Simulation summary

1. AgCuAu₂Sn₂ (space group Cmme), (010) surface, 6.6 Å film: PET-OMAD-S (machine-learned potential) surface energy σ 0.66 J/m^2
2. ordered AlP₀.₄Sb₀.₆ (space group I-4m2), (100) surface, 4.2 Å film: DFT (PBEsol) surface energy σ 0.59 J/m^2
3. MoPt2 (space group Immm), (100) surface, 5.5 Å film: vdW-DF3-opt1 (remark: doubtful: it includes the strain energy of another functional's geometry) surface energy σ 2.51 J/m^2
4. PtNi₂ (space group C2/m), (100) surface, 7.7 Å film: N12 (remark: doubtful: it includes the strain energy of another functional's geometry) surface energy σ 2.33 J/m^2
5. Ta₂MoGa₂ (space group P4/mbm), (100) surface, 13.4 Å film: DFT (PBEsol) surface energy σ 2.70 J/m^2
6. TiSnS₃Se (space group Imm2), (110) surface, 10.1 Å film: PET-OMat-S (machine-learned potential) surface energy σ 0.21 J/m^2
7. Sc₂SiSe (space group R-3m), (10-10) surface, 10.9 Å film: HSE12s (remark: doubtful: it includes the strain energy of another functional's geometry) surface energy σ 1.73 J/m^2
8. MnFe₂CoNi₂ (space group P4/mmm), (110) surface, 3.4 Å film: MACE-MPA-0 (machine-learned potential) surface energy σ 2.03 J/m^2
9. ZnAl₄As₄Se (space group R3m), (11-20) surface, 6.0 Å film: DFT (PBEsol) surface energy σ 0.78 J/m^2
10. Ta₆Mo (space group I4/mmm), (101) surface, 9.6 Å film: WC (remark: doubtful: it includes the strain energy of another functional's geometry) surface energy σ 3.15 J/m^2
11. Cs₂IrOCl₅ (space group Cmcm), (001) surface, 12.9 Å film: DFT (PBEsol) surface energy σ 0.08 J/m^2
12. ZrTaC2 (space group P4/nmm), (100) surface, 4.8 Å film: HSE06 hybrid DFT (remark: doubtful: it includes the strain energy of another functional's geometry) surface energy σ 3.67 J/m^2
13. LaIrIn2 (space group Cmcm), (001) surface, 12.2 Å film: r2SCAN+SOC (remark: doubtful: it includes the strain energy of another functional's geometry) surface energy σ 1.12 J/m^2
14. BaMg₅Pt₂ (space group Immm), (100) surface, 10.8 Å film: r2SCAN meta-GGA surface energy σ 0.86 J/m^2
15. YScO3 (space group Pnma), (001) surface, 10.8 Å film: HSE12 (remark: doubtful: it includes the strain energy of another functional's geometry) surface energy σ 1.51 J/m^2
16. SnGe4Te5 (space group Cm), (010) surface, 4.2 Å film: PET-OMat-S (machine-learned potential) surface energy σ 0.18 J/m^2